compound & symmetry & system & theory & remark & result \\
\hline
CMoN2Nb3 & Immm, orthorhombic & - & HSE03 & - & DOS within ~0.2 eV of E_F 0.325 states/eV per atom \\
Cs2MoOBr5 & I4mm & +3% biaxial strain in the (001) plane, other dimensions held & PBEsol+SOC & - & max. atomic spin moment m_s 0.808 μB; highest atom-resolved orbital moment m_L in absolute value 0.022 μB \\
MgO4Y2 & Cmcm, orthorhombic & - & r²SCAN+D3(BJ) & - & highest Γ-point phonon frequency of the simulation cell 597.5 cm^-1 \\
Sc3Co2Ga & P4/mmm & - & hybrid DFT (HSE06) & - & DOS within ~0.2 eV of E_F 0.337 states/eV per atom; max. atomic spin moment m_s 1.650 μB \\
Hf2NbV5S12 & P1 & +2.4% biaxial strain in the (001) plane & DFT-PBEsol & - & computed energy gap 0.4 eV \\
Cd3S5Zn2 & I-4m2, tetragonal & - & PET-OMAD-S (machine-learned potential) & - & ΔE_f -0.7 eV per atom \\
O6PbSnTi2 & P4mm, tetragonal & - & DFT (LDA) & doubtful: it relaxed to a cell whose proportions differ from the given one's by over 8% & average electron effective mass 0.83 m₀ \\
cubic inverse perovskite Ba3NSn & - & - & PET-OMAD-S (machine-learned potential) & - & lowest zone-center optical phonon frequency (negative if imaginary) -96.29 cm^-1 \\